First-principles data

SrPtAl₂Si (I4mm) by HSE -> electronic DOS in a window of about ±0.2 eV centered on the Fermi energy 0.289 states/eV per atom
Sc₂W₂C₃ (001) (C2/m), t_film = 10.3 Å by HSE -> electronic DOS in a window of about ±0.2 eV centered on the Fermi energy 0.513 states/eV per atom
SrPdSi₃ (I4mm) by optPBE-vdW -> electronic DOS in a window of about ±0.2 eV centered on the Fermi energy 0.335 states/eV per atom
BaAg2InSe4 (I-42m), (100) surface, 10.8 Å film by HSE -> electronic DOS in a window of about ±0.2 eV centered on the Fermi energy 0.389 states/eV per atom
Ca₂RhGeSn (010) (C2/m), t_film = 4.4 Å by GGA-PBEsol -> electronic DOS in a window of about ±0.2 eV centered on the Fermi energy 0.859 states/eV per atom
Co₂Ni₂Cu₃ (R3̄m) by GGA-PBEsol -> electronic DOS in a window of about ±0.2 eV centered on the Fermi energy 0.895 states/eV per atom, spin polarisation near the Fermi level -63.11 %, GH 85.34 GPa, VRH-averaged elastic modulus E 224.5 GPa, second-order elastic constant C11 357.0 GPa, second-order elastic constant C12 150.0 GPa
TaMo₅ (112̄0) (P3̄m1), t_film = 8.9 Å by BEEF-vdW (remark: doubtful) -> electronic DOS in a window of about ±0.2 eV centered on the Fermi energy 0.787 states/eV per atom
CaScZnGa (110) (F4̄3m), t_film = 9.7 Å by r²SCAN -> electronic DOS in a window of about ±0.2 eV centered on the Fermi energy 0.613 states/eV per atom
Zr₄Zn₃Al (110) (P4/mmm), t_film = 4.3 Å by optPBE-vdW -> electronic DOS in a window of about ±0.2 eV centered on the Fermi energy 1.353 states/eV per atom
Ni₅Ga₂Sb (I4/mmm) by DFT-LDA (remark: doubtful: the average over energy may be far from the value at the Fermi level itself, and can even change the other way) -> electronic DOS in a window of about ±0.2 eV centered on the Fermi energy 0.543 states/eV per atom
Co5Te6, (10-11) film, about 11 Å thick, with Se for the outermost Te by HSE -> electronic DOS in a window of about ±0.2 eV centered on the Fermi energy 0.353 states/eV per atom
RhPt2Zn (I4/mmm), (100) surface, 5.8 Å film by WC -> electronic DOS in a window of about ±0.2 eV centered on the Fermi energy 0.982 states/eV per atom, largest on-site spin moment 0.002 μB
IrCo₄Pt (101̄0) (P3̄m1), t_film = 6.8 Å by r²SCAN -> electronic DOS in a window of about ±0.2 eV centered on the Fermi energy 0.970 states/eV per atom, spin polarisation near the Fermi level -49.80 %, largest on-site spin moment 2.182 μB
Ca₃RhSn₃ (110) (C2/m), t_film = 8.4 Å by r²SCAN+rVV10 -> electronic DOS in a window of about ±0.2 eV centered on the Fermi energy 0.399 states/eV per atom
RhAl8 (I4/mmm), (100) surface, 12.6 Å film by WC -> electronic DOS in a window of about ±0.2 eV centered on the Fermi energy 0.456 states/eV per atom
BaPb3, (0001) film, about 14 Å thick, with Sb for the outermost Pb by DFT-LDA -> electronic DOS in a window of about ±0.2 eV centered on the Fermi energy 0.607 states/eV per atom
IrRhZnSn (F4̄3m) by TM -> electronic DOS in a window of about ±0.2 eV centered on the Fermi energy 0.541 states/eV per atom, average band velocity magnitude at EF 3.853 10⁵ m/s
diindium selenide (001) (Cmcm), t_film = 9.0 Å by GGA-PBEsol -> electronic DOS in a window of about ±0.2 eV centered on the Fermi energy 0.381 states/eV per atom
NiRhF₆ (101̄0) (R3̄), t_film = 5.7 Å by DFT-LDA -> electronic DOS in a window of about ±0.2 eV centered on the Fermi energy 0.825 states/eV per atom, spin polarisation near the Fermi level -77.44 %, largest on-site spin moment 1.712 μB
MgNi₃ (P6₃/mmc) by SOGGA -> electronic DOS in a window of about ±0.2 eV centered on the Fermi energy 0.991 states/eV per atom, spin polarisation near the Fermi level -55.51 %, largest on-site spin moment 0.397 μB
dinickel silicide, film, in (100) orientation,, approximately 8 Å thick, with Pd on the outermost Ni sites by DFT-LDA -> electronic DOS in a window of about ±0.2 eV centered on the Fermi energy 0.363 states/eV per atom
ordered NbW₀.₅Mo₀.₅ (110) (P4/mmm), t_film = 6.8 Å by GGA-PBEsol -> electronic DOS in a window of about ±0.2 eV centered on the Fermi energy 1.093 states/eV per atom
CaNiAl, (010) film, about 8 Å thick (on the ordered crystal's own axes) by GGA-PBEsol -> electronic DOS in a window of about ±0.2 eV centered on the Fermi energy 0.451 states/eV per atom
BaMg (P4/mmm) by rMS-RPBEl -> electronic DOS in a window of about ±0.2 eV centered on the Fermi energy 0.867 states/eV per atom, average band velocity magnitude at EF 4.935 10⁵ m/s